harmonic transition-state theory on rev-vdW-DF2 predicts that Cl* + H2* → H* + HCl* on Ir(111) (remark: this method missed its lab check on barriers; only an estimate, as no saddle converged) has a 200 °C forward rate constant per site at unit coverages, log10(k/s⁻¹) of 7.2, a 300 °C forward rate constant per site at unit coverages, log10(k/s⁻¹) of 7.6, a 400 °C forward rate constant per site at unit coverages, log10(k/s⁻¹) of 7.9 and a log10 of the reverse rate coefficient in s⁻¹ per surface site at 300 °C, for unit coverages of the reacting species of 11.5.
r2SCAN meta-GGA gives a Zn atom (bonded to 4 O; 3.65 Å from the defect) at interstitial H (charge +1; as a hydroxyl; nearest metals Zn at 2.4 Å, Zn at 2.6 Å, Zn at 2.9 Å, In at 2.9 Å and In at 3.4 Å) in amorphous InGaZnO_x (In/Ga/Zn molar ratio 1/1/2) (remark: not checked against measurements; a learned potential made the glass; without the cell's charged background, about 0.2 eV higher per unit of positive charge; with the core hole its sign may differ) an initial-state Zn 1s core-level shift (CLS) from the mean Zn binding energy in the defect-free film of -0.44 eV and a defect-induced initial-state shift in the Zn 1s binding energy of the same atom of 0.11 eV.